Calculated properties

Task: estimate the r2SCAN+rVV10 result for a surface O atom (bonded to Zn, and to Zr of the adsorbate; 0.6 Å above the adsorbate-free surface's top heavy atom) beside the adsorbed product of the step O-H* + ZrCp(NMe2)3 → O-Zr(C5H5)(NMe2)2* + HNMe2 on hydroxylated wurtzite ZnO(0001), with 5.6 bridging OH per nm² (coverage 0.92 per nm²) (remark: the slab has an unscreened polarization field; the product may have lower forms).
Answer: d(O–Zn) 1.90 angstrom and r(O_surf–Zr_ads) 1.87 angstrom